Crystal	System	Method	Remark	Result
Zr-site-substituted BaZrO3 in the perovskite structure (4 Hf per 8 f.u.)	one SQS supercell relaxed to zero stress, P2/m symmetry, a_pc ≤ b_pc ≤ c_pc, monodomain, fixed-strain response at T = 0 K	DFT (LDA)	the same calculation in r2SCAN+rVV10 missed its lab check; its symmetry isn't settled	mean static permittivity 43.8; static permittivity along a 44.3; static permittivity along b 44.4; static permittivity along c 42.6
O-substituted wurtzite Al0.75Sc0.25N (anion-site fraction 6.25%) with compensating cation vacancies (cation-site fraction 2.08%)	(0001) film, 0% biaxial strain, one Al35Sc12N45O3 SQS, lowest-barrier unconstrained switching path found, 48 f.u.	HSE06 on r2SCAN+rVV10 geometries	-	calculated band gap (at the transition state) 4.46 eV